Simulation summary

We ran r²SCAN on rubidium aluminate [I-42d, tetragonal] and found that its ΔHf is -2.79 eV atom⁻¹.
When Ag16Cd7PdGe8S32 [P1] (no spin) is calculated with r2SCANh, the atomic volume is 22.7 Å³ per atom.
When the (0001) surface of La2CuAl3 [P6/mmm, hexagonal] is calculated with r²SCAN, the E_surf is 1.10 J m⁻².
We ran r²SCAN on the (010) surface of Ag2HgSiSeS3 [Cm, monoclinic] (remark: on (010), next to Ag, Hg and S) and found that its DFT-r2SCAN energy of side-by-side H2 dissociation products is 0.05 eV.
When ZnBe2S3 [Cmc21, orthorhombic] (start: r²SCAN) is calculated with GW (G₀W₀@r2SCAN), the theoretical band gap Eg is 5.41 eV.
When Bi2Se2S [Pnma, orthorhombic] is calculated with HSE, the theoretical smallest direct gap is 1.56 eV.
When MnScHf2N4 [P4/mmm, tetragonal] is calculated with r²SCAN, the bulk modulus is 237 GPa.
We ran rev-vdW-DF2 on Cs3Li2GeAsP2 [P-1, triclinic] and found that its theoretical band gap Eg is 1.03 eV.
When the (110) surface of Sc4Hf3ZrFe16 [P-43m] is calculated with r²SCAN, the E_surf is 2.44 J m⁻².
When the (010) surface of BaTiO3 [Amm2] is calculated with the study of adsorption in HSE06 (starting from r2SCAN's structures), the H adsorption energy (HSE06) is 0.09 eV.
We ran r2SCAN+rVV10 on AsTeS2 [P1, triclinic] and found that its magnetic moment is 0.00 μB/atom.
When the (10-13) surface of ThCoAlH2 [P63/mmc, hexagonal] is calculated with r²SCAN, the E_surf is 1.41 J m⁻².
When V5S4 [I4/m, tetragonal] is calculated with r²SCAN, the maximum local moment m_max is 1.36 μB and the magnetisation μ0M is 0.00 T.
When Fe8Ga [I4/mmm, tetragonal] is calculated with r²SCAN, the maximum local moment m_max is 2.78 μB, the magnetisation μ0M is 2.26 T, the spin polarization ratio at the Fermi energy (absolute value) is 40 % and the ferromagnetic stabilization energy relative to the lowest competing magnetic order is 218 meV per magnetic atom.
When AsP6 [P2, monoclinic] is calculated with vdW-DF3-opt2, the magnetic moment is 0.00 μB/atom.
When the (101) surface of CoPdPt2 [P4/mmm] is calculated with r²SCAN, the vacuum work function is 4.95 eV.
When ZnGaGeN3 [Cc, monoclinic] is calculated with r2SCAN+rVV10, the magnetic moment is 0.00 μB/atom.
We ran G₀W₀@r2SCAN (with r2SCAN's spin-orbit coupling added) on Ag3NbTe4 [P-43m, cubic] and found that its theoretical ΔEg (direct minus fundamental, SOC-corrected G0W0) is 0.45 eV.
We ran r²SCAN on the (0001) surface of Ti16Cu11P16S8 [P-3m1, trigonal] and found that its E_surf is 0.50 J m⁻².
We ran r²SCAN on Sc7As3Se [P4/nmm] (remark: the magnetic order is undecided) and found that its maximum local moment m_max is 0.29 μB, its magnetisation μ0M is 0.06 T, its spin polarization ratio at the Fermi energy (absolute value) is 12 % and its ferromagnetic stabilization energy relative to the lowest competing magnetic order is 0.0 meV per magnetic atom.
When CuHgBe5AlTe8 [P-42m, tetragonal] is calculated with HSE, the theoretical smallest direct gap is 2.03 eV and the theoretical Eg^SOC is 1.76 eV.
We ran r²SCAN on ScZr3C3Br2 [P2/c] and found that its atomic volume is 17.1 Å³ per atom.
When Pb2SbF7 [Fmm2] is calculated with r²SCAN, the atomic volume is 16.3 Å³ per atom.
We ran r²SCAN on a hydrogen interstitial defect in HfTi2N3 [C2/m, monoclinic] and found that its binding energy of an extra hydrogen atom to the host lattice is -1.90 eV and its excess volume of the cell with one added H atom over the pristine cell is 3.0 Å3.